3C-GaP, sulfur at the phosphorus position complexed with a missing gallium atom, charge -2, atom: Ga with 1 S at 2.35 Å and 3 P at 2.36 Å, 2.3 Å from the defect by PBEsol ΔSCF on r²SCAN geometries (remark: such values missed their lab check, which had only other elements; one k-point can split like atoms by about 0.3 eV) -> Ga 2p core-level binding energy shift from the defect-free crystal -0.23 eV
amorphous Ga-Zn oxide (Ga:Zn = 2:1), Ga atom (with a share of the trapped electrons; neighbours O at 1.81, 1.96 and 1.99 Å; nearest metal Ga at 2.59 Å; 1.46 Å from the defect) at an O vacancy with one H 2.8 Å away (charge -1; as H on metal; the missing O was bonded to 2 Ga and 1 Zn; the metals nearest to the vacant site are Ga at 1.5 Å, Ga at 1.5 Å, Zn at 2.6 Å, Ga at 3.5 Å and Zn at 3.5 Å) by HSE06 ΔSCF on r²SCAN geometries (remark: not checked against measurements; a learned potential made the glass; metals trap two of the electrons; without the cell's charged background, about 0.2 eV higher per unit of positive charge) -> E_B(Ga 2p) − ⟨E_B(Ga 2p, defect-free film)⟩ -0.58 eV
In-Ga-O in the amorphous phase (In:Ga at. ratio 1:5), Ga atom (neighbours O at 1.81, 1.84 and 1.87 Å; H at 1.57 Å; nearest metal Ga at 2.94 Å; 1.57 Å from the defect) at interstitial H (charge -1; as H on metal; nearest metals Ga at 1.6 Å, Ga at 2.3 Å, Ga at 2.4 Å, Ga at 2.9 Å and In at 3.2 Å) by r²SCAN ΔSCF (remark: not checked against measurements; a learned potential made the glass; usually not the lowest form at this charge; without the cell's charged background, about 0.2 eV higher per unit of positive charge) -> E_B(Ga 2p) − ⟨E_B(Ga 2p, defect-free film)⟩ -0.36 eV
amorphous-phase Ga2O3, Ga atom (neighbours O at 1.85, 1.86, 1.89 and 1.92 Å; nearest metal Ga at 2.80 Å; 3.62 Å from the defect) at interstitial H (charge +1; as a hydroxyl; nearest metals Ga at 2.3 Å, Ga at 2.3 Å, Ga at 2.5 Å, Ga at 2.5 Å and Ga at 3.1 Å) by r²SCAN ΔSCF (remark: not checked against measurements; a learned potential made the glass; without the cell's charged background, about 0.2 eV higher per unit of positive charge) -> E_B(Ga 2p) − ⟨E_B(Ga 2p, defect-free film)⟩ 0.15 eV
non-crystalline In–Ga–Zn oxide with [In]:[Ga]:[Zn] = 1:4:1, Ga atom (neighbours O at 1.89, 1.93, 1.98, 1.99 and 2.00 Å; nearest metal Ga at 2.86 Å; 2.42 Å from the defect) at interstitial H (charge +1; as a hydroxyl; nearest metals Ga at 2.4 Å, In at 2.8 Å, Ga at 2.8 Å, Ga at 3.0 Å and In at 3.1 Å) by r²SCAN ΔSCF (remark: not checked against measurements; a learned potential made the glass; without the cell's charged background, about 0.2 eV higher per unit of positive charge) -> E_B(Ga 2p) − ⟨E_B(Ga 2p, defect-free film)⟩ 0.20 eV
non-crystalline In–Ga–Zn oxide with [In]:[Ga]:[Zn] = 3:1:1, Ga atom (with a share of the trapped electrons; neighbours O at 1.92, 1.94 and 2.04 Å; nearest metal In at 2.76 Å; 1.43 Å from the defect) at an O vacancy with one H 2.8 Å away (charge -1; as H on metal; the missing O was bonded to 3 In and 1 Ga; the metals nearest to the vacant site are Ga at 1.4 Å, In at 2.0 Å, In at 2.5 Å, In at 3.6 Å and Ga at 3.9 Å) by LAK ΔSCF on r²SCAN geometries (remark: not checked against measurements; a learned potential made the glass; metals trap two of the electrons, and in HSE06 such forms are almost never as stable as charge +1; without the cell's charged background, about 0.2 eV higher per unit of positive charge) -> E_B(Ga 2p) − ⟨E_B(Ga 2p, defect-free film)⟩ -0.02 eV
amorphous In-Ga-Zn oxide (In:Ga:Zn = 4:2:3), Ga atom (neighbours O at 1.82, 1.87 and 1.89 Å; H at 1.58 Å; nearest metal Zn at 3.20 Å; 1.58 Å from the defect) at an O vacancy with one H 3.4 Å away (charge -1; as H on metal; the missing O was bonded to 1 In, 1 Ga and 2 Zn; the metals nearest to the vacant site are In at 1.4 Å, In at 2.1 Å, In at 2.1 Å, Zn at 3.0 Å and Ga at 3.4 Å) by LAK ΔSCF on r²SCAN geometries (remark: not checked against measurements; a learned potential made the glass; metals trap two of the electrons, and in HSE06 such forms are almost never as stable as charge +1; without the cell's charged background, about 0.2 eV higher per unit of positive charge) -> E_B(Ga 2p) − ⟨E_B(Ga 2p, defect-free film)⟩ 0.22 eV
Al0.25Ga0.75N grown pseudomorphically on GaN(0001), Ga atom (bonded to 3 N at 1.90 Å; 2.1 Å from the defect's centre; 0.9 Å into the GaN from the interface at the Ga face (0001) of GaN) at an N vacancy with added H (charge +2; 1.4 Å into the GaN from the interface at the Ga face (0001) of GaN) in a stack by HSE06 ΔSCF (remark: atoms' shifts narrowly missed their lab check; one small model of the interface; the alloy is an ordered stand-in; the passivant doesn't stay bonded at the defect) -> Ga 2p BE shift vs. the same atom without the defect 1.41 eV
amorphous Ga-Zn oxide (Ga:Zn = 1:2), Ga atom (neighbours O at 1.74, 1.76 and 1.79 Å; nearest metal Zn at 3.02 Å; 2.45 Å from the defect) at an O vacancy (charge +2; the missing O was bonded to 1 Ga and 2 Zn; nearest metals Zn at 2.4 Å, Ga at 2.4 Å, Zn at 3.0 Å, Zn at 3.2 Å and Zn at 3.5 Å) by HSE06 ΔSCF on r²SCAN geometries (remark: not checked against measurements; a learned potential made the glass; without the cell's charged background, about 0.2 eV higher per unit of positive charge) -> E_B(Ga 2p) − ⟨E_B(Ga 2p, defect-free film)⟩ 0.82 eV
w-AlN, gallium at the aluminum position complexed with zinc at the aluminum position, charge -1, atom: Ga with 4 N at 1.91 to 1.96 Å, part of the defect by r²SCAN ΔSCF (remark: such values missed their lab check, which had only other elements) -> Ga 2p core-level binding energy shift relative to substitutional Ga on the Al site in charge state 0 -0.61 eV, initial-state component of the Ga 2p XPS chemical shift, referenced to gallium substituting for aluminum in the 0 charge state -0.60 eV, final-state relaxation contribution to the Ga 2p BE shift (reference: Ga on the Al sublattice at charge 0) -0.01 eV
Ga-Zn-O in the amorphous phase (Ga:Zn at. ratio 1:1), Ga atom (with a share of the trapped electrons; neighbours O at 1.82 and 1.89 Å; nearest metal Ga at 2.43 Å; 1.2 Å from the defect) at an O vacancy (charge 0; the missing O was bonded to 2 Ga and 1 Zn; nearest metals Ga at 1.2 Å, Ga at 1.7 Å, Zn at 2.7 Å, Ga at 3.1 Å and Zn at 3.3 Å) by LAK ΔSCF on r²SCAN geometries (remark: not checked against measurements; a learned potential made the glass) -> E_B(Ga 2p) − ⟨E_B(Ga 2p, defect-free film)⟩ 0.18 eV
amorphous In-Ga-Zn oxide (In:Ga:Zn = 2:3:1), Ga atom (with a share of the trapped electrons; neighbours O at 1.83, 1.90 and 1.90 Å; nearest metal In at 2.59 Å; 2.18 Å from the defect) at an O vacancy (charge 0; the missing O was bonded to 2 In, 1 Ga and 1 Zn; nearest metals In at 1.9 Å, Ga at 2.2 Å, Zn at 2.4 Å, In at 2.8 Å and Ga at 3.5 Å) by r²SCAN ΔSCF (remark: not checked against measurements; a learned potential made the glass) -> E_B(Ga 2p) − ⟨E_B(Ga 2p, defect-free film)⟩ -1.01 eV
SiO2 on the polar faces of GaN, Ga atom (bonded to 1 O at 1.89 Å and 3 N at 1.89 to 1.95 Å; bonded to the added O; 1.5 Å into the GaN from the interface at the N face (000-1) of GaN) at an N dangling bond (backed by three Ga) with O in place of the N (charge 0; 1.1 Å into the GaN from the interface at the N face (000-1) of GaN) in a stack by PBEsol ΔSCF on HSE06 geometries (remark: atoms' shifts narrowly missed their lab check; one small model of the interface) -> Ga 2p XPS peak shift towards higher binding energy from the mean peak position inside defect-free GaN 0.19 eV, gallium 2p chemical shift excluding final-state screening, referred to the average photoemission line inside the GaN without the defect -0.05 eV, screening contribution to the Ga 2p core-level shift, referenced to the average inside the GaN without the defect 0.24 eV
amorphous In-Ga oxide (In:Ga = 2:1), Ga atom (neighbours O at 1.84, 1.87, 1.92 and 1.97 Å; H at 1.73 Å; nearest metal In at 3.11 Å; 1.73 Å from the defect) at an O vacancy with one H 4.3 Å away (charge -1; as H on metal; the missing O was bonded to 2 In and 1 Ga; the metals nearest to the vacant site are In at 1.8 Å, In at 2.0 Å, In at 2.2 Å, In at 2.3 Å and In at 3.8 Å) by r²SCAN ΔSCF (remark: not checked against measurements; a learned potential made the glass; it may ionize in a larger cell; metals trap two of the electrons, and in HSE06 such forms are almost never as stable as charge +1; without the cell's charged background, about 0.2 eV higher per unit of positive charge) -> E_B(Ga 2p) − ⟨E_B(Ga 2p, defect-free film)⟩ -0.42 eV
In-Ga-O in the amorphous phase (In:Ga at. ratio 1:1), nearest metal to an H on metal at an O vacancy holding two H (charge +2) by HSE06 ΔSCF on r²SCAN geometries (remark: not checked against measurements; a learned potential made the glass; without the cell's charged background, about 0.2 eV higher per unit of positive charge; some sites aren't minima in HSE06) -> Ga 2p XPS binding-energy shift from the element's average in the defect-free film (mean over 7 Ga-occupied sites) 0.34 eV, minimum Ga 2p core-level shift (CLS) across 7 Ga sites, referenced to the mean Ga binding energy in the defect-free film 0.12 eV, Ga 2p core-level binding energy shift relative to the Ga average in the defect-free film (maximum over 7 sites where the atom is Ga) 0.84 eV
non-crystalline In–Ga–Zn oxide with [In]:[Ga]:[Zn] = 2:1:1, Ga atom (with a share of the trapped electrons; neighbours O at 1.84, 1.87 and 1.88 Å; nearest metal In at 2.64 Å; 1.71 Å from the defect) at an O vacancy with one H 2.3 Å away (charge -1; as H on metal; the missing O was bonded to 1 In and 2 Ga; the metals nearest to the vacant site are Ga at 1.7 Å, In at 1.7 Å, Ga at 2.2 Å, Zn at 3.2 Å and In at 3.2 Å) by r²SCAN ΔSCF (remark: not checked against measurements; a learned potential made the glass; it may ionize in a larger cell; metals trap two of the electrons, and in HSE06 such forms are almost never as stable as charge +1; without the cell's charged background, about 0.2 eV higher per unit of positive charge) -> E_B(Ga 2p) − ⟨E_B(Ga 2p, defect-free film)⟩ -0.37 eV
Ga-Zn-O in the amorphous phase (Ga:Zn at. ratio 5:1), Ga atom (with a share of the trapped electrons; neighbours O at 1.91, 1.92 and 1.98 Å; nearest metal Ga at 2.60 Å; 1.38 Å from the defect) at an O vacancy (charge 0; the missing O was bonded to 3 Ga; nearest metals Ga at 1.4 Å, Ga at 1.6 Å, Ga at 2.0 Å, Ga at 2.8 Å and Zn at 3.1 Å) by LAK ΔSCF on r²SCAN geometries (remark: not checked against measurements; a learned potential made the glass) -> E_B(Ga 2p) − ⟨E_B(Ga 2p, defect-free film)⟩ -0.57 eV
amorphous In-Ga-Zn oxide (In:Ga:Zn = 3:2:1), Ga atom (neighbours O at 1.83, 1.91, 1.94 and 2.23 Å; H at 1.63 Å; nearest metal In at 2.84 Å; 1.63 Å from the defect) at an O vacancy holding one H (charge -1; as H on metal; the missing O was bonded to 2 In, 1 Ga and 1 Zn; nearest metals Ga at 1.9 Å, Zn at 2.1 Å, In at 2.2 Å, In at 2.4 Å and In at 3.6 Å) by LAK ΔSCF on r²SCAN geometries (remark: not checked against measurements; a learned potential made the glass; it may ionize in a larger cell; metals trap two of the electrons, and in HSE06 such forms are almost never as stable as charge +1; without the cell's charged background, about 0.2 eV higher per unit of positive charge) -> E_B(Ga 2p) − ⟨E_B(Ga 2p, defect-free film)⟩ -0.26 eV
Al2SiO5/GaN(0001) stack, Ga atom (bonded to 1 H at 1.78 Å and 4 N at 1.97 to 2.02 Å; bonded to the added H; 4.2 Å into the GaN from the interface at the N face (000-1) of GaN) at interstitial H (charge -1; 4.9 Å into the GaN from the interface at the N face (000-1) of GaN) in a stack by PBEsol ΔSCF on HSE06 geometries (remark: atoms' shifts narrowly missed their lab check; one small model of the interface) -> Ga 2p XPS peak shift towards higher binding energy from the mean peak position inside defect-free GaN -0.65 eV, gallium 2p chemical shift excluding final-state screening, referred to the average photoemission line inside the GaN without the defect -0.64 eV, screening contribution to the Ga 2p core-level shift, referenced to the average inside the GaN without the defect -0.01 eV
zinc-blende GaAs (space group F-43m), arsenic-on-gallium antisite complexed with boron at the gallium position, charge 0, atom: Ga with 4 As at 2.44 to 2.49 Å, 4.0 Å from the defect by HSE06 ΔSCF on r²SCAN geometries (remark: such values missed their lab check, which had only other elements; one k-point can split like atoms by about 0.3 eV) -> Ga 2p core-level binding energy shift from the defect-free crystal 0.10 eV
amorphous SiO2 on amorphous InGaZnO4 (model 2), Ga atom (bonded to 4 O at 1.80 to 1.89 Å; 3.4 Å from the defect's centre; 3.4 Å into the amorphous InGaZnO4 from the interface) at an O vacancy with added F (charge +1; 4.0 Å into the amorphous InGaZnO4 from the interface) in a stack by HSE06 ΔSCF (remark: atoms' shifts narrowly missed their lab check; one small model of the interface; includes a wider rearrangement of the stack; atoms move off their sites) -> ΔE_B(Ga 2p) referenced to the average line position inside the a-InGaZnO4 layer without the defect 0.15 eV
Al2O3/Ga-terminated GaSb(001), Ga atom (bonded to 3 O at 1.92 to 2.08 Å and 1 Sb at 2.69 Å; at the interface) in a stack by r²SCAN ΔSCF on HSE06 geometries (remark: atoms' shifts narrowly missed their lab check; one small model of the interface) -> ΔBE(Ga 2p) vs. the GaSb interior mean 1.00 eV
4H-SiC (space group P63mc), Ga on Si's site next to interstitial O, 4H polytype, charge +1, on the Si site with 4 C at 1.88 to 1.89 Å and the C site with 4 Si at 1.88 to 1.90 Å, atom: Ga with 3 C at 1.93 to 1.97 Å and 1 O at 2.08 Å, part of the defect by PBEsol ΔSCF on r²SCAN geometries (remark: such values missed their lab check, which had only other elements) -> Ga 2p core-level binding energy shift relative to substitutional Ga on the Si site in charge state -1 1.68 eV
amorphous Ga-Zn oxide (Ga:Zn = 1:5), Ga atom (neighbours O at 1.82, 1.87 and 1.89 Å; H at 1.61 Å; nearest metal Ga at 2.75 Å; 1.61 Å from the defect) at an O vacancy holding one H (charge +1; as H on metal; the missing O was bonded to 1 Ga and 3 Zn; nearest metals Ga at 1.8 Å, Zn at 2.1 Å, Zn at 2.6 Å, Zn at 2.8 Å and Ga at 3.2 Å) by HSE06 ΔSCF on r²SCAN geometries (remark: not checked against measurements; a learned potential made the glass; without the cell's charged background, about 0.2 eV higher per unit of positive charge) -> E_B(Ga 2p) − ⟨E_B(Ga 2p, defect-free film)⟩ 0.70 eV
a-Al2O3 on a-InGa3Zn2O8, Ga atom (bonded to 4 O at 1.92 to 2.09 Å and 1 Zn at 2.56 Å; 1.6 Å from the defect's centre; 5.4 Å into the amorphous InGa3Zn2O8 from the interface) at an O vacancy (charge 0; 6.5 Å into the amorphous InGa3Zn2O8 from the interface) in a stack by HSE06 ΔSCF (remark: atoms' shifts narrowly missed their lab check; one small model of the interface) -> ΔE_B(Ga 2p) referenced to the average line position inside the a-InGa3Zn2O8 layer without the defect -0.68 eV
Al2O3/In0.5Ga0.5As(110) stack, Ga atom (bonded to 3 As at 2.40 to 2.42 Å; 2.6 Å from the defect's centre; 1.4 Å into the In0.5Ga0.5As from the interface) at an As dangling bond (backed by two Ga and one In) with added F (charge 0; 0.9 Å into the In0.5Ga0.5As from the interface) in a stack by HSE06 ΔSCF (remark: atoms' shifts narrowly missed their lab check; one small model of the interface; the alloy is an ordered stand-in) -> Ga 2p BE shift vs. the same atom without the defect -0.14 eV
Al2O3/Al0.25Ga0.75N(0001) stack, Ga atom (bonded to 3 N at 1.87 to 1.89 Å and 1 H at 1.91 Å; bonded to the added H; 3.5 Å into the Al0.25Ga0.75N from the interface at the N face (000-1) of Al0.25Ga0.75N) at interstitial H (charge +1; 5.4 Å into the Al0.25Ga0.75N from the interface at the N face (000-1) of Al0.25Ga0.75N) in a stack by HSE06 ΔSCF (remark: atoms' shifts narrowly missed their lab check; one small model of the interface; the glass has partly ordered) -> Ga 2p BE shift vs. the same atom without the defect 1.35 eV
amorphous In-Ga-Zn oxide (In:Ga:Zn = 2:1:3), Ga atom (with a share of the trapped electrons; neighbours O at 1.83, 1.94 and 1.98 Å; nearest metal In at 2.70 Å; 3.02 Å from the defect) at an O vacancy holding one H (charge -1; as H on metal; the missing O was bonded to 2 In, 1 Ga and 1 Zn; nearest metals In at 2.0 Å, In at 2.2 Å, Zn at 2.5 Å, Ga at 3.0 Å and Zn at 3.1 Å) by r²SCAN ΔSCF (remark: not checked against measurements; a learned potential made the glass; metals trap two of the electrons, and in HSE06 such forms are almost never as stable as charge +1; without the cell's charged background, about 0.2 eV higher per unit of positive charge) -> E_B(Ga 2p) − ⟨E_B(Ga 2p, defect-free film)⟩ -0.39 eV
non-crystalline In–Ga–Zn oxide with [In]:[Ga]:[Zn] = 1:1:2, Ga atom (with a share of the trapped electrons; neighbours O at 1.86, 1.87 and 1.95 Å; nearest metal In at 2.58 Å; 2.98 Å from the defect) at interstitial H (charge -1; as a hydroxyl; nearest metals Zn at 2.5 Å, Ga at 2.5 Å, Zn at 2.6 Å, Ga at 2.7 Å and Zn at 2.8 Å) by HSE06 ΔSCF on r²SCAN geometries (remark: not checked against measurements; a learned potential made the glass; metals trap two of the electrons, and in HSE06 such forms are almost never as stable as charge +1; includes a lasting rearrangement of the glass; without the cell's charged background, about 0.2 eV higher per unit of positive charge) -> E_B(Ga 2p) − ⟨E_B(Ga 2p, defect-free film)⟩ -0.53 eV
non-crystalline In–Ga–Zn oxide with [In]:[Ga]:[Zn] = 4:1:1, Ga atom (neighbours O at 1.84, 1.85, 1.85 and 1.88 Å; nearest metal In at 3.06 Å), quenched sample no. 7, free of defects by HSE06 ΔSCF on r²SCAN geometries (remark: not checked against measurements; a learned potential made the glass) -> E_B(Ga 2p) − ⟨E_B(Ga 2p, defect-free film)⟩ 0.15 eV
amorphous In-Ga oxide (In:Ga = 1:2), Ga atom (neighbours O at 1.90, 1.98, 1.99, 2.00 and 2.00 Å; nearest metal Ga at 3.22 Å), defect-free, quenched sample 3 by LAK ΔSCF on r²SCAN geometries (remark: not checked against measurements; a learned potential made the glass) -> E_B(Ga 2p) − ⟨E_B(Ga 2p, defect-free film)⟩ 0.33 eV
slab of GaN with Si3N4-covered polar faces, Ga atom (bonded to 3 N at 1.92 to 1.93 Å; 2.0 Å from the defect's centre; 5.9 Å into the GaN from the interface at the Ga face (0001) of GaN) at an N vacancy (charge +1; 6.0 Å into the GaN from the interface at the N face (000-1) of GaN) in a stack by r²SCAN ΔSCF on HSE06 geometries (remark: atoms' shifts narrowly missed their lab check; one small model of the interface) -> Ga 2p XPS peak shift towards higher binding energy from the mean peak position inside defect-free GaN 0.61 eV